DFT results

Calculations on BC on Rh(211) with RPBE//rev-vdW-DF2 (remark: the same calculation in rev-vdW-DF2 missed its lab check) yield a formation energy (against BH3(g), CH4(g) and H2(g)) of 0.27 eV.
Calculations on SiH3SiH2(ads) on Ru(0001) with an initial acetylacetonate coverage of 1.9 per nm² (1.59 nm² cell, acac: acetylacetonate) with optB88-vdW//rev-vdW-DF2 (remark: the same calculation in rev-vdW-DF2 missed its lab check on clean surfaces; an adsorbate has partly split; an adsorbed state may be short-lived) yield a formation energy (against SiH4(g) and H2(g)) of -3.76 eV.
With RPBE//rev-vdW-DF2, we obtain for adsorbed IrH on the Si-terminated (011) facet of IrSi (axes chosen so that b < a < c) (remark: the same calculation in rev-vdW-DF2 missed its lab check) a formation energy (against Ir(s) and H2(g)) of 0.60 eV.
With r2SCAN+rVV10//rev-vdW-DF2, we obtain for Al(acac) adsorbed on Mo(321) (acac: acetylacetonate) (remark: the same calculation in rev-vdW-DF2 missed its lab check) a formation energy (against Al(s), CH4(g), H2O(g) and H2(g)) of 1.08 eV.
Calculations on Al(CH3)2ClF adsorbed on Al-terminated γ-TiAl(110) with rev-vdW-DF2 (remark: this method missed its lab check) yield a formation energy (against Al(s), CH4(g), HCl(g), HF(g) and H2(g)) of -3.01 eV.
Calculations on CCN on Ni/Si-terminated NiSi(111) with optB88-vdW//rev-vdW-DF2 (remark: the same calculation in rev-vdW-DF2 missed its lab check) yield a formation energy (against CH4(g), NH3(g) and H2(g)) of 3.37 eV.
With r2SCAN+rVV10//rev-vdW-DF2, we obtain for the SiF2CH3 adsorbate on (021)-oriented C49 TiSi2 terminated by its Si plane (lattice constants a < c < b) (remark: the same calculation in rev-vdW-DF2 missed its lab check) a formation energy (against CH4(g), SiH4(g), HF(g) and H2(g)) of -3.32 eV.
Calculations on CCC on the Si-terminated (110) surface of Mo3Si with optB88-vdW//rev-vdW-DF2 (remark: the same calculation in rev-vdW-DF2 missed its lab check) yield a formation energy (against CH4(g) and H2(g)) of 5.50 eV.
With hybrid DFT (HSE06), we obtain for a vacant N site near the interface of SiO2 on both polar faces of GaN (1.3 Å into the GaN from interface 1, the Ga face, (0001), of GaN against SiO2, at a site bonded to 4 Ga, Fermi level at the VBM of GaN, against N2 molecules) (remark: one site in one model; the defect moves or rebonds away from this site; includes a wider rearrangement of the stack; not checked against measurements) a formation energy (charge 0) of 2.98 eV and a formation energy (charge -1) of 6.01 eV.
With rev-vdW-DF2, we obtain for CH2CHC on the Al-terminated (110) surface of Al3Ti (remark: this method missed its lab check) a formation energy (against CH4(g) and H2(g)) of 3.28 eV.
Calculations on SiH2Cl on Ir(111) with optB88-vdW//rev-vdW-DF2 (remark: the same calculation in rev-vdW-DF2 missed its lab check) yield a formation energy (against SiH4(g), HCl(g) and H2(g)) of -2.38 eV.
With RPBE on r2SCAN geometries, we obtain for a neutral vacant titanium site in NTi2 (space group P4_2/mnm, #136) (remark: not checked against measurements) a formation energy (against bulk Ti) of 3.46 eV.
With hybrid DFT (HSE06), we obtain for interstitial fluorine in amorphous gallium zinc oxide (Ga:Zn = 1:5) (site of a twofold-coordinated fluoride anion at charge -1, F–Zn distances of 1.95 and 2.08 Å, Fermi energy at the conduction band edge, with respect to ½F2) (remark: a learned potential made the glass; not checked against measurements; one site in one model) a formation energy (charge -1) of -3.87 eV.
With DD-PBE0, we obtain for interstitial fluorine in amorphous indium gallium zinc oxide (In:Ga:Zn = 10:1:1) (site of a threefold-coordinated fluoride anion at charge -1, F bound to Zn at 2.05 Å and In at 2.33 and 2.35 Å, E_F at the bottom of the conduction band, with respect to ½F2) (remark: a learned potential made the glass; not checked against measurements; one site in one model) a formation energy (charge -1) of -2.89 eV.
Calculations on Ni(cyclo[CCHCHCHCH])(NO) adsorbed on Ni(111) with optB88-vdW//rev-vdW-DF2 (remark: the same calculation in rev-vdW-DF2 missed its lab check; a ligand is bound by another atom than usual) yield a formation energy (against Ni(s), CH4(g), NH3(g), H2O(g) and H2(g)) of 6.98 eV.
Calculations on CH3CH2CH/TiSi(210) (Si termination, lattice parameters b < c < a) with RPBE//rev-vdW-DF2 (remark: the same calculation in rev-vdW-DF2 missed its lab check) yield a formation energy (against CH4(g) and H2(g)) of 2.72 eV.
With hybrid DFT (HSE06), we obtain for N occupying the oxygen site in amorphous 4:2:3 In-Ga-Zn oxide (O site, original bond lengths Ga–O 1.88 Å, Zn–O 2.05 and 2.06 Å, In–O 2.41 Å, E_F at the CBM, referenced to ½N2 and ½O2) (remark: a learned potential made the glass; not checked against measurements, and a related check on crystals missed; one site in one model) a formation energy (charge +1) of 5.53 eV and a formation energy (charge -1) of 3.30 eV.
Calculations on interstitial oxygen in amorphous indium gallium zinc oxide (In:Ga:Zn = 4:1:1) (at a site where it rests at charge 0 as a peroxide ion, with O bonded to Zn at 2.08 Å, In at 2.16 Å, and O bonded to In at 2.18 Å, In at 2.31 Å, Zn at 2.36 Å, Fermi level at the conduction band minimum, against ½O2) with HISS (remark: a learned potential made the glass; not checked against measurements, and a related check on crystals missed; one site in one model) yield a formation energy (charge 0) of 0.51 eV and a formation energy (charge -2) of -1.23 eV.
Calculations on interstitial F in amorphous InGaZnO4 of low density (5.53 g/cm³) (at a site where it rests at charge -1 as a fluoride ion, with F bonded to Ga at 2.00 Å, In at 2.20 Å, Fermi level at the conduction band minimum, against ½F2) with DFT (r2SCAN) (remark: a learned potential made the glass; not checked against measurements; one site in one model) yield a formation energy (charge -1) of -3.18 eV.
With r2SCAN+rVV10//rev-vdW-DF2, we obtain for CH3C adsorbed on Si-terminated NiSi2(111) (remark: the same calculation in rev-vdW-DF2 missed its lab check) a formation energy (against CH4(g) and H2(g)) of 2.86 eV.
With r2SCAN+rVV10//rev-vdW-DF2, we obtain for C* on Si/Ti-terminated Ti5Si3(0001) (remark: the same calculation in rev-vdW-DF2 missed its lab check; run without spin, with rev-vdW-DF2's change with spin added; the program warned about an electronic state) a formation energy (against CH4(g) and H2(g)) of 1.00 eV.
With hybrid DFT (HSE06), we obtain for hydrogen interstitial near the heterointerface of an amorphous ZrO2 film on amorphous SiO2 (distance to interface 1 = 1.3 Å, in a-SiO2, CN(O) = 1 at q = +1, CN(Si) = 1 at q = -1, E_F - E_VBM(a-ZrO2) = 0, μ referenced to H2 molecules) (remark: one site in one model; its depth differs with its charge; not checked against measurements) a formation energy (charge -1) of 4.12 eV.
Calculations on SiClN(CH3)2 on Co/Si-terminated CoSi(100) with optB88-vdW//rev-vdW-DF2 (remark: the same calculation in rev-vdW-DF2 missed its lab check) yield a formation energy (against CH4(g), NH3(g), SiH4(g), HCl(g) and H2(g)) of -0.84 eV.
With DFT (r2SCAN), we obtain for hydrogen interstitial near the heterointerface of an amorphous HfO2 film on amorphous InGa3Zn2O8 (distance to interface 2 = 3.8 Å, in a-HfO2, CN(O) = 1 at q = +1, CN(Hf) = 3 at q = -1, E_F - E_VBM(a-InGa3Zn2O8) = 0, μ referenced to H2 molecules) (remark: one site in one model; not checked against measurements) a formation energy (charge +1) of -2.21 eV and a formation energy (charge 0) of 2.19 eV.
Calculations on interstitial fluorine in amorphous indium gallium zinc oxide (In:Ga:Zn = 3:2:1) (site occupied as fluoride at defect charge -1, F bound 2.07 Å from In and 2.11 Å from Zn, electron chemical potential at the CBM, ½F2 reference state) with HISS (remark: a learned potential made the glass; not checked against measurements; one site in one model) yield a formation energy (charge -1) of -3.68 eV.
With rev-vdW-DF2, we obtain for HCO on the Sc/Si-terminated ScSi(010) surface (c < a < b setting) (remark: this method missed its lab check; the program warned about an electronic state) a formation energy (against CH4(g), H2O(g) and H2(g)) of 0.66 eV.
Calculations on B* on Al/Rh-terminated RhAl(110) with RPBE//rev-vdW-DF2 (remark: the same calculation in rev-vdW-DF2 missed its lab check) yield a formation energy (against BH3(g) and H2(g)) of -0.30 eV.
Calculations on Al(Me-amd)(C2H5) adsorbed on Al-terminated θ-CuAl2(001) (Me-amd: N,N'-dimethylacetamidinate) with rev-vdW-DF2 (remark: this method missed its lab check) yield a formation energy (against Al(s), CH4(g), NH3(g) and H2(g)) of 3.27 eV.
With optB88-vdW//rev-vdW-DF2, we obtain for BBB adsorbed on Al/Co-terminated CoAl(110) (remark: the same calculation in rev-vdW-DF2 missed its lab check) a formation energy (against BH3(g) and H2(g)) of -2.31 eV.
With DD-PBE0, we obtain for a single N-for-O substitution in amorphous-phase Ga2O3 (on a threefold O site with Ga neighbors at 1.82, 1.84 and 1.89 Å in the pristine host, Fermi energy at the conduction band edge, with respect to ½N2 and ½O2) (remark: a learned potential made the glass; not checked against measurements, and a related check on crystals missed; one site in one model) a formation energy (charge +1) of 6.28 eV and a formation energy (charge -1) of 2.78 eV.
Calculations on F occupying the oxygen site in amorphous 2:1:3 In-Ga-Zn oxide (O site with original O–In bond lengths of 2.15, 2.18, 2.22 and 2.28 Å, E_F at the CBM, referenced to ½F2 and ½O2) with hybrid DFT (HSE06) (remark: a learned potential made the glass; not checked against measurements; one site in one model; includes a lasting rearrangement of the glass) yield a formation energy (charge -1) of 1.02 eV.
Calculations on interstitial oxygen in amorphous indium gallium zinc oxide (In:Ga:Zn = 1:2:1) (at a site where it rests at charge 0 as a peroxide ion, with O bonded to Ga at 1.97 Å, Zn at 2.06 Å, and O bonded to In at 2.15 Å, In at 2.16 Å, Fermi level at the conduction band minimum, against ½O2) with DD-PBE0 (remark: a learned potential made the glass; not checked against measurements, and a related check on crystals missed; one site in one model) yield a formation energy (charge 0) of 0.68 eV and a formation energy (charge -2) of -1.85 eV.